Calculated properties

At the r²SCAN level, Ta4Ir(101) surface [I4/m, No. 87] (9.0 Å thick film) shows an average DOS within approximately ±0.2 eV of the Fermi level of 0.810 states/eV per atom.

At the r²SCAN level, RhAl6Ge2(10-10) surface [P-62m, No. 189] (5.8 Å thick film) shows an average DOS within approximately ±0.2 eV of the Fermi level of 0.349 states/eV per atom.

At the LDA level, the (001) surface of V2Pt [Fmmm] (17.6 Å film) shows an average DOS within approximately ±0.2 eV of the Fermi level of 1.376 states/eV per atom.

At the r²SCAN level, CoPdNi3 [R3m] shows an average DOS within approximately ±0.2 eV of the Fermi level of 1.103 states/eV per atom, a spin polarization P close to the Fermi level of -71.74 % and a maximum local spin moment of 2.005 μB.